compound, case, method, remark, "energy of molecular adsorption, with negative values meaning bound [eV]"
"dehydrated surface of amorphous SiO2 bearing strained, exposed Si centers and 1.4 free OH groups per square nanometer", "(dimethylamino)trimethylsilane adsorbed, A = 1.45 nm² per cell", r2SCAN+rVV10, not checked against measurements; one patch of a glass that a learned potential made; the slab has a lower form, -1.86